1. Ca3PCl3 (Pm-3m), +1.2% shear strain between [110] and [001]: PBE energy relative to the unstrained cell 0.265 meV/atom, shear stress 0.264 GPa
2. Hf<sub>2</sub>InC MAX phase, +4.5% biaxial strain in the (0001) plane: PBE (remark: doubtful) energy relative to the unstrained cell 63.42 meV/atom